## InAl4P2As3 (I-4m2), Zn substituting for In, 1 in 5
MS0 results
remark: doubtful
net spin moment of the cell: 0.337 μB
largest spin moment on one atom: 0.020 μB

## AuCu5Y8Zn2 (I4/mmm)
DFT (r2SCAN) results
volume: 21.5 Å³/atom

## NbTe5 (Cmcm), neutral Nb interstitial (Nb_i), niobium-rich, 36 atoms/cell
HSE06+D3(BJ) results
remark: doubtful: it includes the strain energy of another functional's geometry
defect formation energy: -0.73 eV

## MgPSn(100) (P4/nmm), d_slab = 8.8 Å
DFT (PBEsol) results
surface energy: 0.53 J/m2